Calculated properties

At the ωB97M-V//r2SCAN+rVV10 level, hexafluorobutadiene adsorbed on bare Si0.5Ge0.5(100), with buckled dimers (p(2×2)) (undissociated, 0.82 molecules/nm²) (remark: the same calculation in r2SCAN+rVV10 missed its lab check; one random arrangement of the alloy) shows an adsorption energy (negative if bound) of -2.86 eV.
At the rev-vdW-DF2//r2SCAN+rVV10 level, O3 adsorbed on amorphous Al2O3 with 7.2 F per nm² (undissociated, 0.90 molecules/nm²) (remark: not checked against measurements; the gap nearly closes, so it's sensitive to the cell and method; one small patch, and a learned potential made the glass; the surface is metastable, as it has a lower form) shows an adsorption energy (negative if bound) of -0.65 eV.
At the r2SCAN+rVV10 level, H2S adsorbed on fluorinated bixbyite Y2O3(111), with 9.3 F per nm² (coverage 0.52 per nm², intact) (remark: not checked against measurements; one of several forms of this termination; at best metastable, as a reacted form is lower in r2SCAN+rVV10) shows an adsorption energy (negative if bound) of -0.54 eV.
According to ωB97M-V//r2SCAN+rVV10, HNMe2 adsorbed on α-cristobalite SiO2(101) with 2.4 OSiMe3 and 2.4 OH per nm² (coverage 0.61 per nm², intact) (remark: not checked against measurements; distant slab atoms move, so it may depend on the cell's size; one of several forms of this termination) has an adsorption energy (negative if bound) of -0.67 eV.
At the ωB97M-V//r2SCAN+rVV10 level, HCl adsorbed on Si(111)-(1×1)-Cl with monolayer Cl termination of the top Si atoms (undissociated, 0.87 molecules/nm²) (remark: not checked against measurements) shows an adsorption energy (negative if bound) of -0.15 eV.
At the HSE06-D3//r2SCAN+rVV10 level, EtSH adsorbed on bare amorphous InGaZnO4 (coverage 0.86 per nm², intact) (remark: not checked against measurements; one small patch, and a learned potential made the glass; at best metastable, as a reacted form is lower in r2SCAN+rVV10) shows an adsorption energy (negative if bound) of -1.16 eV.
At the ωB97M-V//r2SCAN+rVV10 level, MgCp2 adsorbed on chlorinated monoclinic HfO2(-111), with 2.3 terminal Cl and 6.9 bridging Cl per nm² (coverage 0.76 per nm², intact) (remark: not checked against measurements) shows an adsorption energy (negative if bound) of -0.60 eV.
At the optB88-vdW//rev-vdW-DF2 level, the H2 adsorbate on the Ru(0001) slab with a pre-existing adlayer of 2.5 Cp rings/nm² (1.59 nm² of surface per periodic cell) (remark: the same calculation in rev-vdW-DF2 missed its lab check on clean surfaces; an adsorbed state may be short-lived) shows an adsorption energy (negative if bound) of -0.35 eV.
At the vdW-DF2 level, adsorbed WCl5 on the NH-terminated TiN(111) surface, with NH groups occupying all of the next N positions (undissociated, 1.08 molecules/nm²) (remark: not checked against measurements; an idealized termination) shows an adsorption energy (negative if bound) of -1.49 eV.
At the HSE06-D3//r2SCAN+rVV10 level, atomic N adsorbed on bare monoclinic ZrO2(-111) (coverage 0.75 per nm²) (remark: not checked against measurements; a bond of the surface opens) shows an adsorption energy (negative if bound) of -2.17 eV and an adsorption energy (against half a free N2 molecule) of 2.74 eV.
At the r2SCAN+rVV10//rev-vdW-DF2 level, CH3 adsorbed on Ir(111) precovered with 1.9 (MeCp) per nm² (1.61 nm² cell) (remark: the same calculation in rev-vdW-DF2 missed its lab check on clean surfaces) shows an adsorption energy (negative if bound) of -2.14 eV.
According to RPBE//rev-vdW-DF2, the SiH(CH3)3/Mo(110) adsorption system (remark: the same calculation in rev-vdW-DF2 missed its lab check; some starts fell apart, so it may be short-lived) has an adsorption energy (negative if bound) of 0.44 eV and a formation energy (against CH4(g), SiH4(g) and H2(g)) of 1.42 eV.